Computed values

| compound | space group | system | theory | remark | result | measured |
|---|---|---|---|---|---|---|
| baddeleyite-type TiO2 (100) | - | thickness t = 9.4 Å | PBE | doubtful: it includes the strain energy of another functional's geometry | γ_surf 1.0 J m⁻² | TiO2 (rutile, P42/mnm): mean surface energy = 2.2 J/m² (calorimetry) |
| rhombohedral Ni3S2 (10-11) | R32 | thickness t = 12.2 Å | PBE | - | ⟨d_NN⟩ 2.230 Å; geometric slab thickness excluding atomic radii 10.23 Å; closest atom–atom distance 2.198 Å | - |
| orthorhombic Mg4ZnO5 (010) | Immm | thickness t = 4.2 Å | SevenNet-0 (machine-learned potential) | - | γ_surf 0.9 J m⁻² | - |
| rocksalt CsF | - | - | HSE06@PBE | - | calculated E_g 7.5 eV | band gap = 9.9 eV (rocksalt) |